Calculated properties

Formula	Case	Functional	Remark	Sb 3d5/2 binding energy (referenced to the Fermi level, calibrated to one measured line) [eV]
clean Cu(111)	Sb atom (bonded to 3 Cu of the surface) of reacted SbI3 (split into Sb (on Cu) and 3 × I (on Cu)), adsorbed at an areal density of 1.14/nm²	r²SCAN ΔSCF on r²SCAN+rVV10 geometries	its lab check passed, but had no case like this; its calibration, in a metal, may not carry over; other products may be lower	526.94